Computed values

Sc$_{7}$Si$_{2}$Te$_{2}$ [Imm2, No. 44], species: CH4 O2; DFT (r2SCAN); energy released on CH$_{4}$ uptake: 4.48 eV per molecule; relative mass taken up as CH$_{4}$ in the first step: 1.4 %; energy released on O$_{2}$ uptake: 12.67 eV per molecule; relative mass taken up as O$_{2}$ in the first step: 6.4 %